First-principles data

Compound, Symmetry, Theory, Formation energy from the elements [eV per atom]
W4As4I3Br, Pm, r2SCAN+D3(BJ), 0.10